First-principles data

bare Cu(111) surface, bis(tert-butylimido)bis(dimethylamido)molybdenum adsorbed, 1.48 nm² cell, gas at 10 Pa by transition-state theory on r2SCAN+rVV10 -> log10 of the equilibrium fractional coverage by the intact molecule, ignoring reactions (250 °C) -0.4
bare Ru(0001) surface, HfCl4 adsorbed on a full inhibitor layer of methanethiol (bound by MeSH → CH3S* + ½ H2; 6.3 per nm²), less one molecule per cell,, 1.57 nm² cell, gas at 10 Pa by transition-state theory on optB88-vdW//r2SCAN+rVV10 (remark: not checked against measurements; with estimated vibrations) -> log10 of the equilibrium fractional coverage by the intact molecule, ignoring reactions (250 °C) -0.1
a-Si<sub>3</sub>N<sub>4</sub> surface bearing 4.3 NH<sub>2</sub> groups and 4.3 NH groups per nm², (cyclopentadienyl)tris(dimethylamido)hafnium adsorbed on a full inhibitor layer of CF3COOH (bound by CF3COOH + NH2* → C2O2F3* + NH3; 3.4 per nm²), 1.16 nm² cell, gas at 10 Pa by transition-state theory on r2SCAN+rVV10 (remark: not checked against measurements; one patch of a glass that a learned potential made; the slab has a lower form; with estimated vibrations) -> log10 of the equilibrium fractional coverage by the intact molecule, ignoring reactions (250 °C) -8.0
amorphous SiO2 with 4.1 OH per nm², (benzene)(1,3-cyclohexadiene)ruthenium adsorbed on a full inhibitor layer of (dimethylamino)trimethylsilane (bound by SiMe3(NMe2) + H* → SiC3H9* + C2H7N; 2.8 per nm²), 1.45 nm² cell, gas at 10 Pa by transition-state theory on HSE06-D3(BJ)//r2SCAN+rVV10 (remark: not checked against measurements; one patch of a glass that a learned potential made; the slab has a lower form; with estimated vibrations) -> log10 of the equilibrium fractional coverage by the intact molecule, ignoring reactions (250 °C) -8.3
amorphous Al<sub>2</sub>O<sub>3</sub> with 7.2 OH/nm², MoCl5 adsorbed on a full inhibitor layer of (dimethylamino)trimethylsilane (bound by SiMe3(NMe2) + H* → SiC3H9* + C2H7N; 2.7 per nm²), less one molecule per cell,, 1.11 nm² cell, gas at 10 Pa by transition-state theory on HSE06-D3(BJ)//r2SCAN+rVV10 (remark: not checked against measurements; one patch of a glass that a learned potential made; the slab has a lower form; with estimated vibrations) -> log10 of the equilibrium fractional coverage by the intact molecule, ignoring reactions (400 °C) -1.3
amorphous HfO<sub>2</sub> with 6.7 OH/nm², 3-hexyne adsorbed, 1.19 nm² cell, gas at 10 Pa by transition-state theory on r2SCAN+rVV10 (remark: not checked against measurements; one patch of a glass that a learned potential made) -> log10 of the equilibrium fractional coverage by the intact molecule, ignoring reactions (250 °C) -4.4
bare W(110) surface, HfCl4 adsorbed on a full inhibitor layer of 1,3-dimethylimidazol-2-ylidene (bound by IMe → C5H7N2* + ½ H2; 3.4 per nm²), 1.48 nm² cell, gas at 10 Pa by transition-state theory on rev-vdW-DF2//r2SCAN+rVV10 (remark: not checked against measurements; with estimated vibrations) -> log10 of the equilibrium fractional coverage by the intact molecule, ignoring reactions (250 °C) -9.0
amorphous TiO2 with 4.1 OH per nm², H2O adsorbed on a full inhibitor layer of (dimethylamino)trimethylsilane (bound by SiMe3(NMe2) + H* → SiC3H9* + C2H7N; 3.4 per nm²), 1.46 nm² cell, gas at 10 Pa by transition-state theory on rev-vdW-DF2//r2SCAN+rVV10 (remark: r2SCAN+rVV10 missed its lab check on layers' densities and losses; one patch of a glass that a learned potential made) -> log10 of the equilibrium fractional coverage by the intact molecule, ignoring reactions (250 °C) -7.7